Relaxed structures from a DFT study of gaseous WO2(NEt2)2; name: bis(diethylamido)dioxotungsten

They can include metastable forms and fragments. An ion may have rearranged or come apart. Learned potentials proposed many of the starting structures.

The neutral form of WO2(NEt2)2 (8 C, 20 H, 2 N, 2 O and 1 W atoms, singlet), relaxed in ωB97X-D3(BJ):
33
pbc="F F F"
W 1.16 0.875 -0.502
O 0.904 2.406 -1.236
O 2.801 0.388 -0.366
C 1.53 -2.086 -2.925
C 0.732 -1.848 -1.647
N 0.241 -0.471 -1.545
C -1.026 -0.193 -2.223
C -2.238 -0.534 -1.358
H 0.928 -1.862 -3.819
H 2.42 -1.439 -2.937
H 1.86 -3.135 -2.991
H -0.127 -2.54 -1.586
H 1.366 -2.069 -0.773
H -1.059 -0.758 -3.171
H -1.048 0.874 -2.497
H -2.232 -1.595 -1.063
H -2.237 0.07 -0.437
H -3.176 -0.337 -1.9
C -0.122 3.131 2.339
C -0.669 1.898 1.626
N 0.388 0.946 1.272
C 0.777 0.002 2.321
C -0.125 -1.23 2.36
H 0.57 3.672 1.676
H -0.939 3.815 2.621
H 0.423 2.855 3.255
H -1.194 2.207 0.709
H -1.418 1.383 2.253
H 0.761 0.521 3.295
H 1.821 -0.302 2.147
H -0.069 -1.78 1.408
H 0.176 -1.912 3.172
H -1.178 -0.951 2.524

The cation of WO2(NEt2)2 (8 C, 20 H, 2 N, 2 O and 1 W atoms, charge +1, doublet), relaxed in ωB97X-D3(BJ):
33
pbc="F F F"
W -0.438 -0.844 -0.607
O -1.736 -0.631 -1.686
O -0.005 -2.479 -0.448
C 0.935 -0.845 2.357
C -0.474 -0.299 2.488
N -1.172 -0.14 1.23
C -2.529 0.382 1.299
C -3.538 -0.777 1.234
H 1.569 -0.163 1.769
H 1.387 -0.936 3.354
H 0.942 -1.845 1.898
H -1.112 -0.953 3.117
H -0.491 0.689 2.987
H -2.681 1.05 0.437
H -2.647 0.955 2.231
H -3.462 -1.321 0.281
H -3.392 -1.478 2.068
H -4.551 -0.356 1.306
C 2.967 -0.805 -2.402
C 2.452 -0.378 -1.033
N 1.089 0.195 -1.091
C 0.984 1.473 -1.822
C -0.226 2.29 -1.393
H 2.298 -1.555 -2.852
H 3.06 0.046 -3.092
H 3.963 -1.258 -2.294
H 3.108 0.386 -0.582
H 2.435 -1.241 -0.352
H 0.952 1.269 -2.905
H 1.913 2.031 -1.621
H -1.171 1.793 -1.662
H -0.204 2.486 -0.308
H -0.223 3.262 -1.906

The anion of WO2(NEt2)2 (8 C, 20 H, 2 N, 2 O and 1 W atoms, charge -1, doublet), relaxed in ωB97X-D3(BJ):
33
pbc="F F F"
W 1.483 0.435 -0.264
O 2.005 2.103 -0.411
O 2.722 -0.793 -0.436
C 0.063 -2.536 -1.905
C -0.694 -1.401 -1.204
N -0.124 -0.079 -1.412
C -0.238 0.384 -2.786
C -0.281 1.907 -2.881
H 0.037 -2.42 -3.002
H 1.118 -2.53 -1.586
H -0.381 -3.517 -1.659
H -1.756 -1.411 -1.538
H -0.699 -1.601 -0.12
H -1.173 -0.026 -3.223
H 0.587 0.005 -3.43
H -1.153 2.297 -2.331
H 0.62 2.351 -2.43
H -0.351 2.235 -3.933
C -1.225 2.104 1.734
C -1.044 0.598 1.51
N 0.349 0.206 1.393
C 1.007 -0.024 2.667
C 0.858 -1.47 3.153
H -0.778 2.658 0.893
H -2.293 2.376 1.813
H -0.717 2.436 2.655
H -1.57 0.32 0.584
H -1.534 0.04 2.336
H 0.624 0.67 3.445
H 2.082 0.204 2.566
H 1.314 -2.152 2.418
H 1.348 -1.626 4.131
H -0.206 -1.743 3.255

The neutral form of WO(NEt2)2 (8 C, 20 H, 2 N, 1 O and 1 W atoms, singlet), relaxed in ωB97X-D3(BJ):
32
pbc="F F F"
W 0.17 0.906 0.484
O 0.155 2.307 1.426
C -1.241 -2.647 0.653
C 0.133 -2.089 1.014
N 0.07 -0.715 1.515
C -0.122 -0.622 2.973
C 1.181 -0.791 3.748
H -1.923 -2.604 1.516
H -1.167 -3.696 0.324
H -1.697 -2.056 -0.158
H 0.616 -2.725 1.775
H 0.801 -2.127 0.138
H -0.862 -1.382 3.28
H -0.567 0.356 3.208
H 0.992 -0.758 4.833
H 1.882 0.017 3.489
H 1.669 -1.752 3.519
C 0.573 3.572 -1.458
C 0.394 2.294 -2.261
N 0.26 1.101 -1.431
C 0.184 -0.148 -2.188
C -1.119 -0.331 -2.963
H -0.297 3.765 -0.813
H 1.461 3.512 -0.809
H 0.696 4.427 -2.14
H -0.496 2.39 -2.908
H 1.261 2.147 -2.933
H 1.055 -0.215 -2.866
H 0.293 -0.99 -1.483
H -1.138 -1.318 -3.451
H -1.981 -0.257 -2.282
H -1.238 0.431 -3.748

The cation of WO(NEt2)2 (8 C, 20 H, 2 N, 1 O and 1 W atoms, charge +1, doublet), relaxed in ωB97X-D3(BJ):
32
pbc="F F F"
W -0.408 0.827 0.673
O -0.363 1.93 1.935
C -1.476 -2.829 0.066
C -0.134 -2.174 0.374
N -0.287 -0.977 1.228
C -0.295 -1.276 2.688
C 1.113 -1.432 3.246
H -2.006 -3.112 0.987
H -1.321 -3.742 -0.529
H -2.13 -2.153 -0.508
H 0.535 -2.873 0.897
H 0.389 -1.891 -0.552
H -0.892 -2.19 2.83
H -0.826 -0.466 3.21
H 1.061 -1.699 4.312
H 1.674 -0.489 3.158
H 1.675 -2.224 2.73
C 0.16 3.874 -0.538
C 0.092 2.811 -1.619
N -0.188 1.466 -1.093
C -0.329 0.403 -2.109
C 0.984 -0.003 -2.765
H -0.788 3.954 0.016
H 0.969 3.674 0.181
H 0.361 4.851 -1.002
H -0.702 3.044 -2.349
H 1.042 2.764 -2.174
H -0.799 -0.475 -1.624
H -1.067 0.746 -2.852
H 0.811 -0.831 -3.468
H 1.426 0.827 -3.335
H 1.719 -0.332 -2.013

The anion of WO(NEt2)2 (8 C, 20 H, 2 N, 1 O and 1 W atoms, charge -1, doublet), relaxed in ωB97X-D3(BJ):
32
pbc="F F F"
W 1.356 0.448 0.096
O 2.742 1.198 0.805
C 0.026 -3.332 0.549
C 0.869 -2.305 1.316
N 0.382 -0.943 1.174
C -0.688 -0.608 2.099
C -0.187 -0.18 3.483
H -1.032 -3.296 0.86
H 0.393 -4.363 0.71
H 0.065 -3.115 -0.531
H 0.916 -2.601 2.386
H 1.904 -2.347 0.939
H -1.39 -1.463 2.211
H -1.277 0.221 1.67
H -1.024 0.068 4.161
H 0.461 0.704 3.372
H 0.411 -0.978 3.955
C 1.172 3.395 -1.394
C 0.226 2.408 -2.068
N 0.326 1.083 -1.5
C -0.412 0.065 -2.227
C -1.934 0.155 -2.058
H 0.955 3.464 -0.317
H 2.216 3.06 -1.487
H 1.076 4.398 -1.847
H -0.811 2.801 -1.996
H 0.458 2.367 -3.156
H -0.153 0.095 -3.308
H -0.078 -0.924 -1.868
H -2.441 -0.659 -2.607
H -2.193 0.069 -0.991
H -2.332 1.112 -2.431

The neutral form of WO2(NEt2) (4 C, 10 H, 1 N, 2 O and 1 W atoms, doublet), relaxed in ωB97X-D3(BJ):
18
pbc="F F F"
W 1.022 0.775 1.802
O 0.002 1.621 2.889
O 2.225 -0.22 2.512
C -1.508 1.853 0.002
C -0.851 0.631 -0.619
N 0.387 0.238 0.057
C 1.14 -0.822 -0.64
C 0.461 -2.187 -0.588
H -2.4 2.134 -0.578
H -0.821 2.716 0.005
H -1.82 1.666 1.04
H -1.558 -0.216 -0.615
H -0.601 0.832 -1.677
H 1.293 -0.501 -1.686
H 2.139 -0.894 -0.182
H -0.514 -2.185 -1.097
H 0.31 -2.5 0.457
H 1.094 -2.941 -1.082

The cation of WO2(NEt2) (4 C, 10 H, 1 N, 2 O and 1 W atoms, charge +1, singlet), relaxed in ωB97X-D3(BJ):
18
pbc="F F F"
W 0.574 0.968 1.722
O -0.653 0.232 2.631
O 2.056 0.454 2.327
C -1.235 1.998 0.006
C -0.914 0.566 -0.442
N 0.45 0.214 0.015
C 1.207 -0.824 -0.699
C 0.537 -2.187 -0.599
H -2.26 2.284 -0.275
H -0.549 2.73 -0.45
H -1.296 2.152 1.12
H -1.653 -0.163 -0.071
H -0.915 0.537 -1.542
H 1.3 -0.493 -1.747
H 2.216 -0.84 -0.263
H -0.454 -2.198 -1.078
H 0.427 -2.495 0.453
H 1.16 -2.935 -1.11

The anion of WO2(NEt2) (4 C, 10 H, 1 N, 2 O and 1 W atoms, charge -1, singlet), relaxed in ωB97X-D3(BJ):
18
pbc="F F F"
W 0.981 0.743 1.884
O 0.173 1.955 2.836
O 2.414 -0.002 2.532
C -1.542 1.783 0.047
C -0.816 0.634 -0.64
N 0.341 0.171 0.101
C 1.106 -0.857 -0.595
C 0.412 -2.221 -0.664
H -2.404 2.108 -0.56
H -0.867 2.639 0.199
H -1.901 1.484 1.044
H -1.534 -0.196 -0.798
H -0.492 0.956 -1.653
H 1.343 -0.508 -1.623
H 2.071 -0.978 -0.077
H -0.537 -2.174 -1.223
H 0.193 -2.578 0.355
H 1.06 -2.961 -1.165
